Computed values

At the HSE06 on r2SCAN geometries level, an O atom (bonded to 1 In, 1 Ga and 1 Zn; 2.17 Å from the defect) at interstitial H (charge -1; as a hydroxyl; nearest metals Zn at 2.5 Å, Zn at 2.6 Å, Ga at 2.7 Å, Zn at 2.8 Å and Ga at 3.2 Å) in a-InGaZnO4 model prepared by cooling at 3 K/ps (remark: such values missed their lab check; a learned potential made the glass; metals trap two of the electrons, and in HSE06 such forms are almost never as stable as charge +1; includes a lasting rearrangement of the glass) shows a quadrupole coupling C_Q of ¹⁷O of 3.90 MHz.
At the DFT (r2SCAN) level, an O atom (bonded to 3 Ga and 1 Zn; to 3 Ga without the defect; 2.80 Å from the defect) at interstitial H (charge -1; as H on metal; nearest metals Ga at 1.6 Å, Zn at 1.8 Å, Zn at 2.8 Å, Ga at 2.9 Å and Ga at 2.9 Å) in amorphous GaZnO_x (Ga/Zn = 1/2) (remark: such values missed their lab check; a learned potential made the glass; usually not the lowest form at this charge) shows a quadrupole coupling C_Q of ¹⁷O of 2.75 MHz and a field-gradient asymmetry η of 0.76.